{"compound": "MoTe2", "system": "two-dimensional (2D) nanosheet, uniaxial strain ε_yy = +0.75%, y in-plane and ⊥ shortest lattice vector", "method": "DFT-PBE", "WF [eV]": 4.50}
{"compound": "ordered HfSe1.5Te0.5", "system": "two-dimensional (2D) nanosheet, biaxial strain ε_∥ = +0.8%", "method": "DFT-PBEsol", "WF [eV]": 4.96}
{"compound": "WTiSe3Te", "system": "sheet, +1.5% biaxial strain in its plane", "method": "DFT-PBEsol", "remark": "doubtful", "WF [eV]": 5.54}
{"compound": "SnTaS4", "system": "two-dimensional (2D) nanosheet, uniaxial strain ε_yy = -1.5%, y in-plane and ⊥ shortest lattice vector", "method": "DFT (LDA)", "WF [eV]": 5.65}
{"compound": "ZrTe2", "system": "two-dimensional (2D) nanosheet", "method": "DFT-PBE", "WF [eV]": 4.88}
{"compound": "MoTiTe4", "system": "two-dimensional (2D) nanosheet", "method": "DFT-PBEsol", "remark": "doubtful", "WF [eV]": 4.89}
{"compound": "Sn2TaHfS8", "system": "two-dimensional (2D) nanosheet, biaxial strain ε_∥ = +0.75%", "method": "DFT-PBEsol", "WF [eV]": 5.75}
{"compound": "Mo2Nb2S5Se3", "system": "two-dimensional (2D) nanosheet", "method": "DFT-PBE", "WF [eV]": 5.73}
{"compound": "TaHfSe4", "system": "two-dimensional (2D) nanosheet, biaxial strain ε_∥ = +3%", "method": "DFT-PBE", "WF [eV]": 4.87}
{"compound": "Nb2PdS3Se3", "system": "two-dimensional (2D) nanosheet, biaxial strain ε_∥ = +2.4%", "method": "DFT-PBEsol", "remark": "doubtful", "WF [eV]": 5.48}
{"compound": "W3ReSe6Te2", "system": "two-dimensional (2D) nanosheet", "method": "DFT-r2SCAN", "remark": "doubtful", "WF [eV]": 3.95}
{"compound": "MoWTe2S2", "system": "two-dimensional (2D) nanosheet", "method": "DFT-r2SCAN", "WF [eV]": 4.97}
{"compound": "ZrSeTe", "system": "sheet, -1.6% uniaxial strain in its plane, at right angles to a shortest lattice vector", "method": "DFT-PBEsol", "remark": "doubtful", "WF [eV]": 4.98}
{"compound": "CuO", "system": "two-dimensional (2D) nanosheet", "method": "DFT-PBE", "WF [eV]": 4.98}
{"compound": "MoWNbS6", "system": "two-dimensional (2D) nanosheet", "method": "DFT-r2SCAN", "WF [eV]": 5.99}
{"compound": "CdO", "system": "two-dimensional (2D) nanosheet", "method": "TPSS", "WF [eV]": 4.50}
{"compound": "WS2", "system": "sheet", "method": "DFT-r2SCAN", "WF [eV]": 5.89}
{"compound": "MoSeTe", "system": "sheet, +1.5% biaxial strain in its plane", "method": "DFT-PBE", "WF [eV]": 4.64}
{"compound": "VSe2", "system": "sheet, +0.5% biaxial strain in its plane", "method": "DFT-HSE06", "remark": "not the ground state; doubtful: this k-mesh is coarse for a metal", "WF [eV]": 4.84}
{"compound": "ordered Ta0.75Nb0.25S2", "system": "two-dimensional (2D) nanosheet, biaxial strain ε_∥ = +2%", "method": "DFT-PBEsol", "WF [eV]": 6.07}
{"compound": "ReMoS4", "system": "two-dimensional (2D) nanosheet, ΔL/L_0 = +1% along the in-plane direction orthogonal to a shortest lattice vector, other dimensions clamped", "method": "MS2", "WF [eV]": 4.64}
{"compound": "ZrSnSe4", "system": "sheet", "method": "DFT (LDA)", "WF [eV]": 6.04}
{"compound": "NbO2", "system": "sheet", "method": "DFT-PBEsol", "WF [eV]": 7.09}
{"compound": "SbSBr", "system": "two-dimensional (2D) nanosheet, lattice fixed to that of NiSBr", "method": "HSEsol", "remark": "doubtful: this k-mesh is coarse for a metal", "WF [eV]": 5.67}